Calculated properties

Compound	Symmetry	System	Method	Remark	Result
Ba$_{2}$TiSnO$_{6}$	Pmm2	biaxially strained by -0.75% in the (001) plane	rigid-ion Morse (force field)	doubtful	strain energy 1.272 meV per atom; mean in-plane stress σ$_{∥}$ (positive = tensile) -2.054 GPa
Si$_{2}$CrMo$_{2}$N$_{5}$	R3m	-	r2SCAN	not the ground state	DOS near E$_{F}$ (about ±0.2 eV) 0.340 states/eV per atom; near-E$_{F}$ spin polarization 5.41 %; maximum local spin moment 2.262 Bohr magnetons
TiMoS$_{2}$Te$_{2}$	P$\bar{6}$m2	(0001)-plane biaxial strain: +1.5%, cell clamped out of plane	PBE+D3(BJ)	-	DOS near E$_{F}$ (about ±0.2 eV) 0.642 states/eV per atom; near-E$_{F}$ spin polarization 35.26 %; maximum local spin moment 0.205 Bohr magnetons; strain energy 4.430 meV per atom; mean in-plane stress σ$_{∥}$ (positive = tensile) 2.387 GPa
AuAs$_{3}$	P4/mmm	-	PBE	doubtful	DOS near E$_{F}$ (about ±0.2 eV) 0.433 states/eV per atom; Fermi-surface average of v$_{F}$ 11.11 10⁵ m/s
Cd$_{5}$ZnS$_{6}$	Cm	-	r2SCAN	-	calculated E$_{g}$ (direct) 1.637 eV
BaCaNb$_{2}$O$_{6}$	P4/mmm	biaxially strained by -3% in the (001) plane	WC	-	calculated energy band gap 0.00 eV
MgLaTl	P-62m	+1.6% uniaxial strain along [11-20]	r2SCAN	doubtful	DOS near E$_{F}$ (about ±0.2 eV) 0.168 states/eV per atom
ZrTi$_{7}$N$_{4}$	Amm2	-	PBE	-	unit-cell parameter a 6.144 Å; lattice constant b 7.013 Å; lattice parameter c 7.181 Å; density 5.177 g/cc; mean nearest-neighbor separation 2.079 Å; d$_{min}$(Ti–first shell) 2.050 Å